DFT results

Crystal; Space group; System; Theory; Remark; Formation energy [eV]
NiPtV6; Pm-3; neutral vacancy on the platinum sublattice, 32-atom cell, from the pure elements; PBEsol; -; 4.80
Zn3Hg4MgS8; P3m1; neutral vacancy on the sulfur sublattice (site 2 of 8), 48-atom cell, from the pure elements; HSE06; doubtful: it includes the strain energy of another functional's geometry; 2.82
Ge15C; P1; neutral vacancy on the germanium sublattice (site 3 of 15), 32-atom cell, Ge-rich; PET-OMAD-S (machine-learned potential); -; 1.74
AgAuSn; F-43m; neutral Au vacancy, 24-atom cell, from the pure elements; MS-B86bl; -; 0.93
CdPb2SeTe2; P3m1; neutral oxygen interstitial, 24-atom cell, from the pure elements; MACE-MPA-0 (machine-learned potential); -; -0.90
Sn2NiCu3Ag2; Pmm2; neutral copper-on-tin antisite defect (site 1 of 2), 32-atom cell, from the pure elements; r2SCAN+rVV10; -; 0.57
ZnCrAlS4; Imma; neutral Cr-on-Al antisite, 28-atom cell, from the pure elements; r2SCAN+rVV10; -; 0.48
VInBaF6; P3m1; neutral interstitial barium, 27-atom cell, from the pure elements; r2SCAN; -; -1.67
AlTi2LaO6; Pmc21; neutral vacancy on the oxygen sublattice (site 1 of 4), 40-atom cell, from the pure elements; MACE-MPA-0 (machine-learned potential); -; 5.36
SnAu4Sr; F-43m; neutral vacancy on the tin sublattice, 24-atom cell, from the pure elements; AM05; doubtful: it includes the strain energy of another functional's geometry; 0.60
Mn2Cr3AlS8; R-3m; neutral Al-on-Mn antisite, 28-atom cell, from the pure elements; MS-B86bl; doubtful: it includes the strain energy of another functional's geometry; 0.10
Sn7Ge7Si2; P3m1; neutral vacancy on the germanium sublattice (site 3 of 7), 48-atom cell, from the pure elements; r2SCAN; doubtful; 1.76
Ga3In3AsSb5; P3m1; neutral vacancy on the indium sublattice (site 1 of 3), 36-atom cell, from the pure elements; PET-OMat-S (machine-learned potential); -; 2.00
Sn3PbS4; Pm; neutral vacancy on the tin sublattice (site 1 of 3), 32-atom cell, from the pure elements; HSE06; doubtful: it includes the strain energy of another functional's geometry; 2.07
In7AsSb6; I-4m2; neutral Sb interstitial, 28-atom cell, from the pure elements; SG4; doubtful: it includes the strain energy of another functional's geometry; 1.66
Sn5S8Se2; P-3m1; neutral Se-on-S antisite (site 1 of 4), 45-atom cell, from the pure elements; HSE06+D3(BJ); doubtful: it includes the strain energy of another functional's geometry; 0.23